Simulation summary

Within scalar-relativistic r2SCAN, an isolated pair of neutral C and Zr atoms (lowest electronic state found, relative to the separate atoms) (remark: not checked against measurements; r2SCAN's free Zr atom has a configuration that isn't the lowest in CCSD(T)) is found to have an interaction energy (0.7 Å apart) of 182.2 eV, an interaction energy (0.8 Å apart) of 107.1 eV, an interaction energy (0.9 Å apart) of 62.06 eV, an interaction energy (1 Å apart) of 35.03 eV, an interaction energy (1.1 Å apart) of 18.50 eV and an interaction energy (1.2 Å apart) of 8.452 eV.

Ti(CH3)Cl3(a) → TiCl3(a) + CH3(a), TiN(100), N/Ti termination was studied in RPBE//rev-vdW-DF2 (remark: this method puts whole depositions too far uphill), where its reaction energy (each species adsorbed separately) equals 0.71 eV.

Within HSE06 hybrid DFT, Lu3Cu4Ge4 [Immm] (r2SCAN structure, axes a < b < c) is found to have a mean Fermi velocity of 7.98 ×10⁵ m/s.

A substitutional Gd impurity at the Zr site in ZrO2 [Pca21, no. 29] (chemical potentials referenced to the elemental phases) was studied in rev-vdW-DF2 with HSE06 band edges (remark: the guest's 4f shell is frozen; not checked against measurements), where its formation energy with Fermi level in mid gap equals 0.85 eV and its most stable charge with Fermi level in mid gap equals -1 e.

Within ωB97M-V//ωB97X-D3(BJ), gaseous AlMeCl2 (name: dichloro(methyl)aluminium) is found to have a vertical ionization energy of 11.21 eV and an adiabatic ionization energy of 10.24 eV.

magnesium and hafnium co-doped zinc blende AlN, 12.5 at.% Mg and 12.5 at.% Hf on the cation sublattice (zero pressure, one Al36Mg6Hf6N48 SQS) was studied in r2SCAN+rVV10 (remark: not checked against measurements), where its energy relative to the wurtzite phase equals 52.2 meV per formula unit.

Within HSE06 hybrid DFT, a substitutional C impurity at the In site in InP (charge state 0, 1 unpaired spin, C displaced from the lattice site) is found to have an on-site force constant of C (softest direction) of 3.8 eV/Å², an on-site force constant of C (intermediate direction) of 18.5 eV/Å² and an on-site force constant of C (stiffest direction) of 18.5 eV/Å².

Within r2SCAN + dilute-defect thermodynamics, interstitial Ni in NiSi2 [Fm-3m] (in an open site, not as a dumbbell, lowest such form found) (remark: not checked against measurements; which defect holds an off-stoichiometry is unsure) is found to have an effective (Arrhenius) formation energy at 300 °C (stoichiometric crystal) of 2.89 eV, an effective (Arrhenius) formation energy at 300 °C (0.2 at.% excess Ni) of 1.99 eV and an effective (Arrhenius) formation energy at 300 °C (0.2 at.% excess Si) of 3.48 eV.

Within harmonic transition-state theory on RPBE//rev-vdW-DF2, SiCl2I* dissociation to SiCl2* + I* on Si-terminated RhSi(011), a MnP-type structure indexed with b < a < c is found to have a log10 of the forward rate constant in s⁻¹ (200 °C) of 12.0, a log10 of the forward rate constant in s⁻¹ (300 °C) of 12.0, a log10 of the forward rate constant in s⁻¹ (400 °C) of 12.1 and a log10 of the backward rate constant in s⁻¹ (300 °C, per site at unit coverages) of 8.0.

A Ge atom (in ClGe; bonded to Cl, and to 3 Ru of the surface) of reacted GeCl4 (split into ClGe (on Ru) and 3 × Cl (on Ru)) on pristine Ru(0001) (surface coverage 0.99 nm⁻²) was studied in r2SCAN ΔSCF on r2SCAN+rVV10 geometries (remark: its lab check passed, but had no case like this; a 3p hole stands in for the 3d one; other products may be lower), where its core-level Ge 3d5/2 binding energy (from the Fermi level, calibrated to one measured line) equals 28.88 eV.

Within harmonic transition-state theory on r2SCAN+rVV10//rev-vdW-DF2, the reaction RhH(CO)2* + H* → Rh(CO)2* + H2* on Al/Rh-terminated RhAl(110) (remark: the same calculation in rev-vdW-DF2 missed its lab check on barriers) is found to have a log10 of the forward rate constant in s⁻¹ (200 °C, per site at unit coverages) of -9.7, a log10 of the forward rate constant in s⁻¹ (300 °C, per site at unit coverages) of -5.4, a log10 of the forward rate constant in s⁻¹ (400 °C, per site at unit coverages) of -2.3 and a log10 of the backward rate constant in s⁻¹ (300 °C, per site at unit coverages) of -5.2.

Within PBEsol on HSE06 geometries, a substitutional C impurity at the Si site in β-Si3N4 (charge -3, spin 1/2, about C1 symmetry, nucleus: N with 3 Si at 1.66 to 1.89 Å, 2.51 Å from the atom with the most spin) (remark: this charge is never the stable one) is found to have an isotropic ¹⁴N hyperfine coupling a of 8.06 MHz, an axial ¹⁴N hyperfine coupling b (A∥ = a + 2b) of 2.18 MHz, a quadrupole coupling eQVzz/h of ¹⁴N of -1.74 MHz and a net spin on the atom (in its Voronoi cell) of 0.041 electrons.

Within transition-state theory on r2SCAN+rVV10, the reaction C5H5* + H* → CpH (ligand's removal by adsorbed hydrogen; following CpH → C5H5* + H*) on bare Mo(110) surface (1.12 nm² supercell) (remark: not checked against measurements; the products lie above the transition state) is found to have a log10 of the rate constant of crossing the barrier in s⁻¹ (100 °C) of 0.0, a log10 of the rate constant of crossing the barrier in s⁻¹ (200 °C) of 2.8, a log10 of the rate constant of crossing the barrier in s⁻¹ (300 °C) of 4.7 and a log10 of the rate constant of crossing the barrier in s⁻¹ (400 °C) of 6.0.

A substitutional Ru impurity at the Nb site in NbC [Fm-3m, no. 225] was studied in PBEsol on r2SCAN geometries (remark: not checked against measurements; the ideal crystal is unstable in this method), where its solution energy (against bulk Ru and bulk Nb) equals 3.27 eV.

the splitting of CHCHC* into CHC* and CH* on the tetragonal MoSi2(112) surface with silicon as the outermost layer was studied in harmonic transition-state theory on r2SCAN+rVV10//rev-vdW-DF2 (remark: the same calculation in rev-vdW-DF2 missed its lab check on barriers; a much lower path may exist), where its log10 of the forward rate constant in s⁻¹ (200 °C) equals -12.6, its log10 of the forward rate constant in s⁻¹ (300 °C) equals -8.1 and its log10 of the forward rate constant in s⁻¹ (400 °C) equals -5.0.

oxygen vacancy near the a-Al2O3/a-In3GaZn2O8 interface (5.1 Å into the amorphous Al2O3 from interface 2, total charge +2, reaction: H in the O vacancy + H on a nearby anion → the vacancy + H2) was studied in r2SCAN meta-GGA (remark: one path at one site in one model; the H2 is bound to the site; an end point may not be fully relaxed; only H's modes are counted; not checked against measurements), where its zero-point correction to the forward barrier (with hydrogen) equals -0.127 eV, its zero-point correction to the forward barrier (with deuterium) equals -0.090 eV, its zero-point correction to the reverse barrier (with hydrogen) equals -0.041 eV, its zero-point correction to the reverse barrier (with deuterium) equals -0.029 eV, its zero-point correction to the reaction energy (with hydrogen) equals -0.087 eV and its zero-point correction to the reaction energy (with deuterium) equals -0.061 eV.